Calculated properties

Ga2Al5P5As2 (space group Cm), point defect Cd_Ga (next to 3 As and 1 P), x_Cd = 25% | DFT (r2SCAN) | unit-cell edge length a: 17.23 angstrom | unit cell dimension b: 3.893 angstrom | cell parameter along the c axis: 9.646 angstrom | average bond length at the dopant site (4 nearest neighbors): 2.573 angstrom | change in average atomic volume: 1.362 %
AgHg2AlTe4 (space group I-42m), point defect In_Hg, x_In = 6.25% | DFT (r2SCAN) | unit-cell edge length a: 6.481 angstrom | cell parameter along the c axis: 12.65 angstrom | average bond length at the dopant site (4 nearest neighbors): 2.861 angstrom | change in average atomic volume: 0.565 %
Si7Ge3Sn4 (space group P1), Sb substituting for Sn (next to 1 Si and 3 Sn), 1 in 8 | DFT (r2SCAN) | unit-cell edge length a: 4.090 angstrom | unit cell dimension b: 5.680 angstrom | cell parameter along the c axis: 15.09 angstrom | average bond length at the dopant site (4 nearest neighbors): 2.770 angstrom | change in average atomic volume: 0.065 %
Cd2HgZn2Te5 (space group Cm) | DFT (r2SCAN) | unit-cell edge length a: 7.808 angstrom | unit cell dimension b: 4.509 angstrom | cell parameter along the c axis: 18.68 angstrom
Rb2ZrCl4Br2 (space group I4/m), point defect In_Zr, 1 of 4 replaced | DFT (r2SCAN) | unit-cell edge length a: 7.369 angstrom | cell parameter along the c axis: 10.38 angstrom | average bond length at the dopant site (6 nearest neighbors): 2.573 angstrom | change in average atomic volume: -0.693 %
BaAg3Sb2 (space group P-1) | DFT (r2SCAN) | unit-cell edge length a: 4.674 angstrom | unit cell dimension b: 8.383 angstrom | cell parameter along the c axis: 9.121 angstrom
Pb5Se2Te3 (space group Immm), point defect Bi_Se, 1 of 6 replaced | DFT (r2SCAN) | unit-cell edge length a: 4.514 angstrom | unit cell dimension b: 6.445 angstrom | cell parameter along the c axis: 22.67 angstrom | average bond length at the dopant site (6 nearest neighbors): 3.207 angstrom | change in average atomic volume: 0.775 %
MgCdSSe (space group P4/mmm), point defect Ga_Mg, 1 of 8 replaced | DFT (PBEsol) | unit-cell edge length a: 3.862 angstrom | cell parameter along the c axis: 5.427 angstrom | average bond length at the dopant site (6 nearest neighbors): 2.686 angstrom | change in average atomic volume: 0.427 %
K2CdTiO4 (space group I-4), V substituting for Ti, 1 in 4 | DFT (r2SCAN) | unit-cell edge length a: 5.931 angstrom | cell parameter along the c axis: 7.899 angstrom | average bond length at the dopant site (4 nearest neighbors): 1.795 angstrom | change in average atomic volume: -0.361 %
RbSn2Cl5 (space group I4/mcm), point defect Ga_Sn, x_Ga = 25% | DFT (r2SCAN) | unit-cell edge length a: 8.090 angstrom | cell parameter along the c axis: 14.33 angstrom | average bond length at the dopant site (8 nearest neighbors): 3.113 angstrom | change in average atomic volume: -0.312 %
Ga4Al2P3As3 (space group Pm), point defect Pb_Al (next to 2 As and 2 P), 1 of 4 replaced | DFT (r2SCAN) | unit-cell edge length a: 6.859 angstrom | unit cell dimension b: 3.992 angstrom | cell parameter along the c axis: 9.772 angstrom | average bond length at the dopant site (4 nearest neighbors): 2.692 angstrom | change in average atomic volume: 3.535 %
GeSi3 (space group P-4m2), point defect P_Si (site 3 of 4), 1 of 24 replaced | DFT (r2SCAN) | unit-cell edge length a: 3.902 angstrom | cell parameter along the c axis: 10.80 angstrom | average bond length at the dopant site (4 nearest neighbors): 2.343 angstrom | change in average atomic volume: -0.771 %
Mg2CdZnSe4 (space group I-42m) | DFT (r2SCAN) | unit-cell edge length a: 5.943 angstrom | cell parameter along the c axis: 11.75 angstrom
Al3BNP3 (space group Cm), point defect S_N, x_S = 16.7% | DFT (r2SCAN) | unit-cell edge length a: 11.74 angstrom | unit cell dimension b: 3.546 angstrom | cell parameter along the c axis: 6.228 angstrom | avg. dopant–NN distance: 2.076 angstrom | change in average atomic volume: 2.372 %
NbW2MoB4 (space group Amm2) | DFT (r2SCAN) | unit-cell edge length a: 6.204 angstrom | unit cell dimension b: 3.191 angstrom | cell parameter along the c axis: 8.555 angstrom
In3Ga5P7Sb (space group Pm) | DFT (r2SCAN) | unit-cell edge length a: 6.992 angstrom | unit cell dimension b: 4.021 angstrom | cell parameter along the c axis: 13.44 angstrom
CeMo2CSi2 (space group P4/mmm), point defect Al_Si, 1 of 8 replaced | DFT (r2SCAN) | unit-cell edge length a: 4.218 angstrom | cell parameter along the c axis: 5.365 angstrom | average bond length at the dopant site (5 nearest neighbors): 2.587 angstrom | change in average atomic volume: 0.858 %
Fe3As (space group P6_3/mmc) | DFT (r2SCAN) | unit-cell edge length a: 5.216 angstrom | cell parameter along the c axis: 4.295 angstrom | density: 7.956 g/cm³ | mean nearest-neighbor separation: 2.519 angstrom | shortest interatomic distance: 2.489 angstrom
MnGaGe (space group P4/nmm), point defect Ni_Ga, 1 of 8 replaced | DFT (PBEsol) | unit-cell edge length a: 3.829 angstrom | cell parameter along the c axis: 5.814 angstrom | average bond length at the dopant site (9 nearest neighbors): 2.545 angstrom | change in average atomic volume: -1.500 %
tantalum(IV) sulfide (TaS2) (space group R-3m) | r²SCAN+D3(BJ) | unit-cell edge length a: 3.362 angstrom | cell parameter along the c axis: 36.04 angstrom; vs measured: a = 3.32 Å (γ, C19 type, X-ray diffraction)
GaAlPAs (space group P3m1), point defect Te_P, 1 of 9 replaced | DFT (r2SCAN) | unit-cell edge length a: 3.964 angstrom | cell parameter along the c axis: 6.500 angstrom | average bond length at the dopant site (4 nearest neighbors): 2.696 angstrom | change in average atomic volume: 2.504 %
Hf2AgCu (space group P4mm) | DFT (r2SCAN) | unit-cell edge length a: 3.340 angstrom | cell parameter along the c axis: 6.462 angstrom | density: 12.17 g/cm³ | mean nearest-neighbor separation: 2.791 angstrom | shortest interatomic distance: 2.745 angstrom
ZnNi2Se4 (space group I4_1/amd) | DFT (r2SCAN) | unit-cell edge length a: 7.219 angstrom | cell parameter along the c axis: 10.21 angstrom
sodium aurate (NaAuO2) (space group Cmcm) | hybrid DFT (HSE06) | unit-cell edge length a: 3.696 angstrom | unit cell dimension b: 11.25 angstrom | cell parameter along the c axis: 5.865 angstrom | density: 6.860 g/cm³ | mean nearest-neighbor separation: 2.086 angstrom | shortest interatomic distance: 1.986 angstrom
SnI2O6F2, two-dimensional crystal | hybrid DFT (HSE06) | unit-cell edge length a: 5.515 angstrom | unit cell dimension b: 6.187 angstrom | separation of the outermost nuclei along the surface normal: 2.565 angstrom
pentatitanium trisilicide (Ti5Si3) (space group P6_3/mcm) | DFT (r2SCAN) | unit-cell edge length a: 7.446 angstrom | cell parameter along the c axis: 5.109 angstrom; vs measured: a = 7.448 Å (Mn5Si3 type)
cadmium silicon phosphide chalcopyrite, point defect Gd_Cd, 1 of 8 replaced | DFT (PBEsol) | unit-cell edge length a: 5.733 angstrom | cell parameter along the c axis: 10.32 angstrom | average bond length at the dopant site (4 nearest neighbors): 2.684 angstrom | change in average atomic volume: 1.353 %
rock-salt titanium monocarbide (space group Fm-3m), point defect Cl_C, 1 of 27 replaced | DFT (r2SCAN) | unit-cell edge length a: 4.355 angstrom | average bond length at the dopant site (6 nearest neighbors): 2.364 angstrom | change in average atomic volume: 1.871 %
Ca3PdIn3Ge2 (space group P31m) | DFT (r2SCAN) | unit-cell edge length a: 7.362 angstrom | cell parameter along the c axis: 4.408 angstrom
Cd5Zn5S8Se2 (space group Cm) | DFT (r2SCAN) | unit-cell edge length a: 28.94 angstrom | unit cell dimension b: 3.988 angstrom | cell parameter along the c axis: 8.033 angstrom
rock-salt PbTe (space group Fm-3m), Na substituting for Pb, 1 in 16 | DFT (r2SCAN) | unit-cell edge length a: 6.510 angstrom | average bond length at the dopant site (6 nearest neighbors): 3.257 angstrom | change in average atomic volume: -1.206 %
alpha-quartz GeO2 (space group P3121), Se substituting for O, 4.17% Se | hybrid DFT (HSE06) | unit-cell edge length a: 5.105 angstrom | cell parameter along the c axis: 5.756 angstrom | average bond length at the dopant site (2 nearest neighbors): 2.272 angstrom | change in average atomic volume: 4.553 %